Computed values

crystal	symmetry	functional	remark	result
Zr<sub>4</sub>N<sub>3</sub>	Cmmm	r²SCAN	-	DOS within ~0.2 eV of E<sub>F</sub> 0.389 states/eV per atom
W4Ni3	P6/mmm	r²SCAN	-	volume per atom 13.4 Å³/atom
ScGa<sub>5</sub>N<sub>6</sub>	Pmm2	PET-OMat-S (machine-learned potential)	-	ΔE<sub>f</sub> -0.67 eV per atom
TiZrBaO<sub>5</sub>	C2/c	MACE-MPA-0 (machine-learned potential)	without LO-TO splitting	highest Γ-point phonon frequency 808 1/cm